Computed values

[DFT-PBE] monoclinic zirconia, -3% biaxial strain parallel to (001): maximum distance from Zr to its first-shell neighbors = 2.323 Å, strain perpendicular to the (001) plane = 2.929 %
[PET-OMat-S (machine-learned potential)] HfSnO4 (space group Cmmm), +2% biaxial strain in the (001) plane: ΔE vs. the undeformed cell = 9.385 meV/atom, mean in-plane stress (negative in compression) = 5.745 GPa